{"formula": "perovskite modification of KNbO3", "case": "film orientation: (110), biaxial strain: 0%, SG: R3m, axes: pseudocubic, a ≤ b", "xc": "GGA-PBEsol", "remark": "not checked against measurements; one mode may be slightly unstable", "mean polar off-centring of niobium along the a axis [angstrom]": 0.103, "average polar shift of Nb in the b direction [angstrom]": 0.104, "mean Nb polar displacement along the c axis [angstrom]": 0.102}